First-principles data

amorphous 5:1:6 indium-gallium-zinc oxide, Zn atom (bonded to 4 O at 1.94 to 2.05 Å) (the higher in coupling of 2 such), defect-free, quenched sample 6 by DFT-r2SCAN (remark: such values missed their lab check; a learned potential made the glass) => nuclear quadrupole coupling constant C_Q of ⁶⁷Zn 20.6 MHz, asymmetry parameter η of the electric field gradient tensor 0.12
bare TiN(100), one impact of a neutral 35 eV Ar atom, incident along the normal, aimed at a point 0.1 Å from the highest Ti atom, on a line that passes 0.10 Å from Ti 0.2 Å below the top and 0.10 Å from N 2.2 Å below the top, slab at 0 K, depths below the host's highest atom, negative above it by r2SCAN molecular dynamics (remark: one trajectory, not a mean) => E_kin of the slab at 37.7 fs 16.61 eV, E_kin of the slab at 55.4 fs 12.74 eV, E_kin of the slab at 71.8 fs 9.44 eV, E_kin of the slab at 88.1 fs 10.94 eV, E_kin of the slab at 104.8 fs 13.06 eV, E_kin of the slab at 119.7 fs 16.54 eV
α-quartz SiO2, Sn(Si)-Cu(i), charge +2, spin 1/2, about C1 symmetry, nucleus: O with 1 Si at 1.67 Å, 1 Sn at 1.97 Å and 1 Cu at 2.09 Å, 2.09 Å from the atom with the most spin by DFT-HSE06 => ¹⁷O principal hyperfine coupling constant (smallest in magnitude) -25.9 MHz, ¹⁷O A-tensor eigenvalue of intermediate magnitude -26.1 MHz, ¹⁷O HFC principal value Aii (greatest in magnitude) -51.4 MHz, core correction A1c to the ¹⁷O Fermi-contact hyperfine coupling 6.02 MHz
wurtzite GaN (P63mc), Au on Ga's site, charge 0, spin 1, about Cs symmetry, nucleus: N with 3 Ga at 1.88 to 1.93 Å and 1 Au at 2.12 Å, 2.12 Å from the atom with the most spin, mean of 2 alike by PBEsol on HSE06 geometries (remark: the ground state is unsure) => a_iso(¹⁴N) 2.58 MHz, axial part b of the ¹⁴N hyperfine interaction (A∥ = a_iso + 2b) 2.78 MHz, ¹⁴N quadrupole coupling constant e²qQ/h 0.76 MHz, ∫(ρ↑ − ρ↓) dV over the atom's Voronoi cell 0.162 electrons
clean, distorted cubic TaN(100) surface, Cl atom (bonded to Ta, and to Ta of the surface; one of 4 alike) of intact adsorbed TaCl5, coverage 0.65 per nm² by RPBE ΔSCF on r2SCAN+rVV10 geometries (remark: its lab check passed, but had no case like this; the thin slab distorts; the surface is metastable, as it has a lower form; the slab is probably too thin, so it may be 0.4 eV off) => Cl 2p3/2 binding energy (referenced to the Fermi level, calibrated to one measured line) 199.43 eV
β-Ga2O3, Se(O) defect, on the O site with 4 Ga neighbours at a mean 2.01 Å, net spin 1 μB at charge +5 and 0 μB at charge +4 by DFT-r2SCAN (remark: it has rearranged away from the named sites; one charge is never the lowest (negative U); an unsure charge correction; one charge would lose its carrier to a band; such energies were too low in their lab check) => Eem^vert (e⁻ capture, initial q = +5) 1.90 eV
the aqueous cleavage of the Si-O bond of SiF3-OSn(OH)3 (a cluster model of a silicate of Sn) by H3PO4, 3 further explicit waters, etchant at 1 mol/L, associative path by LC-ωPBE-D3(BJ)/SMD//B3LYP-D4 (remark: this method missed its lab check; in ωB97M-V/SMD it lies below a neighboring minimum, so is no barrier from that side; includes the metal's uptake of water; the metal may hold too few waters; forms with a further bridge, which can be much lower, were left out) => Gibbs free energy of the fourth transition state (H transfer) relative to the separated reactants at 25 °C -45.5 kJ/mol
polar Pca2₁ phase of ZrO2 with 6.25 cat.% Ge and 6.25 cat.% Sn, stress-free, one quasi-random Zr28Ge2Sn2O64 cell by r2SCAN+rVV10 => mean qB(Ge) 2.52 e, mean qB(Zr) 2.69 e, mean qB(Sn) 2.60 e, mean qB(O) -1.34 e